compound; symmetry; theory; permittivity at 633 nm (ε1); permittivity at 633 nm (ε2)
LaPdGa5; No. 123; r2SCAN; -11; 32
Ga3Al11; No. 71; r2SCAN; -45; 33
Y2ZrCu; No. 123; r2SCAN; -5.4; 19
La6Mg23Bi; No. 225; r2SCAN; -12; 21
HfPd2Au4; No. 12; r2SCAN; -1.1; 27
Fe6CoSi; No. 123; r2SCAN; -1.7; 21
LaSi3; No. 63; r2SCAN; -3.8; 17
Ca3Pt8Bi; No. 160; r2SCAN; -0.32; 22